Computed values

| formula | system | method | result |
|---|---|---|---|
| second transition state in the aqueous oxidation of the Al-P bond of AlCl2(H2O)-PH2 (a cluster model of AlP) by H2O2 | 3 further explicit waters, etchant at 1 mol/L, multistep oxidation; at this point: Al-O forms | ωB97M-V/SMD//B3LYP-D4 | Wiberg bond order (WBO) of the aluminum–phosphorus bond to the leaving group 0.46; IAO atomic charge at the Al centre 1.09 e; IAO partial charge of the leaving phosphorus atom 0.22 e; Al-O WBO (bond being formed) 0.08 |
| first saddle point for oxidation of the Al-P bond of Al(OH)2(H2O)-PH2, a cluster model of AlP, by H2O2 in water | 3 further explicit waters, etchant at 1 mol/L, multistep oxidation; at this point: H transfer | ωB97M-V/SMD//B3LYP-D4 | Wiberg bond order (WBO) of the aluminum–phosphorus bond to the leaving group 0.65; IAO atomic charge at the Al centre 1.40 e; IAO partial charge of the leaving phosphorus atom -0.15 e |